Compound & Space group & System & Functional & Remark & Result \\
\hline
monoclinic HfO2 & P21/c & Ca on Hf's site next to S on O's site, in its lowest form at each charge & HSE06 & its two charges lie on unlike sites or axes; not checked against measurements & (+2/0) charge transition level above the VBM at -1.5% hydrostatic volume change 1.961 eV; (+2/0) charge transition level above the VBM at +1.5% hydrostatic volume change 1.955 eV; (+2/0) charge transition level above the VBM at -2% biaxial strain in the (001) plane 1.967 eV; (+2/0) charge transition level above the VBM at +2% biaxial strain in the (001) plane 1.970 eV; CTL (+2/0) referenced to the valence band edge at -1% strain, uniaxial loading along [100] 1.997 eV; CTL (+2/0) referenced to the valence band edge at +1% strain, uniaxial loading along [100] 1.901 eV \\
α-quartz silicon(IV) oxide & - & (S$_{\mathrm{O}}$–P$_{\mathrm{Si}}$) defect complex, lowest-energy configuration for each charge state & HSE06 & the pair may not be bound; the supercell may bias an open shell's anisotropy; not checked against measurements & (+2/+1) charge transition level above the VBM at -1.5% hydrostatic volume change 0.064 eV; (+2/+1) charge transition level above the VBM at -2% biaxial strain in the (001) plane 0.125 eV; (+2/+1) charge transition level above the VBM at -1% strain under uniaxial stress along [100], most favorable defect orientation 0.056 eV; (+2/+1) charge transition level above the VBM at +1% strain under uniaxial stress along [100], most favorable defect orientation 0.003 eV \\
gallium mononitride & - & (H$_{\mathrm{i}}$–Mn$_{\mathrm{Ga}}$) defect complex, lowest-energy configuration for each charge state & HSE06 & the pair may not be bound; not checked against measurements & (+2/+1) charge transition level above the VBM at -1.5% hydrostatic volume change 0.270 eV; (+2/+1) charge transition level above the VBM at +1.5% hydrostatic volume change 0.272 eV; (+2/+1) charge transition level above the VBM at -2% biaxial strain in the (001) plane 0.273 eV; (+2/+1) charge transition level above the VBM at +2% biaxial strain in the (001) plane 0.136 eV; (+2/+1) charge transition level above the VBM at -1% strain under uniaxial stress along [100], most favorable defect orientation 0.204 eV; (+2/+1) charge transition level above the VBM at +1% strain under uniaxial stress along [100], most favorable defect orientation 0.188 eV \\
monoclinic zirconium oxide & P2$_1$/c, no. 14 & (La$_{\mathrm{Zr}}$–C$_{\mathrm{O}}$) defect complex, lowest-energy configuration for each charge state & HSE06 & the supercell may bias an open shell's anisotropy; its two charges lie on unlike sites or axes; not checked against measurements & (+3/0) charge transition level above the VBM at -1.5% hydrostatic volume change 3.076 eV; (+3/0) charge transition level above the VBM at +1.5% hydrostatic volume change 3.003 eV; (+3/0) charge transition level above the VBM at +2% biaxial strain in the (001) plane 3.080 eV; CTL (+3/0) referenced to the valence band edge at -1% strain, uniaxial loading along [100] 3.059 eV; CTL (+3/0) referenced to the valence band edge at +1% strain, uniaxial loading along [100] 3.005 eV \\
hafnium zirconate & Pc, no. 7 & (W$_{\mathrm{Hf}}$–Sr$_{\mathrm{Hf}}$) defect complex, chemically ordered alloy, most stable configuration at every charge state & HSE06 & the supercell may bias an open shell's anisotropy; not checked against measurements & (0/-1) charge transition level above the VBM at -1.5% hydrostatic volume change 3.460 eV; (0/-1) charge transition level above the VBM at -2% biaxial strain in the (001) plane 3.419 eV; CTL (0/-1) referenced to the valence band edge at -1% strain, uniaxial loading along [100] 3.405 eV; CTL (0/-1) referenced to the valence band edge at +1% strain, uniaxial loading along [100] 3.484 eV \\